Calculated properties

AgZn2WO6 (P1)
functional: DFT-r2SCAN
highest lattice vibrational frequency: 887 cm-1
highest long-wavelength LO phonon frequency ωLO: 880 cm-1
DOS-weighted average phonon frequency ωav: 331 cm-1
first-moment Debye temperature: 635 K
largest phonon band gap: 84 cm-1
ZPVE: 61.6 meV per atom

K2PdC2 (P-3m1), electrons as charge carriers
functional: HSE06 + SOC
Seebeck coefficient at 300 K and a carrier concentration of 1e+18 cm⁻³: -493 μV K⁻¹
Seebeck coefficient at 300 K and a carrier concentration of 1e+19 cm⁻³: -297 μV K⁻¹
Seebeck coefficient at 300 K and a carrier concentration of 1e+20 cm⁻³: -124 μV K⁻¹
Seebeck coefficient at 300 K and a carrier concentration of 1e+21 cm⁻³: -33 μV K⁻¹